{"compound": "KSiBO4", "space_group": "P-6", "method": "r²SCAN", "self-trapping energy for holes [eV]": 1.20, "self-trapped hole level depth [eV]": 2.82}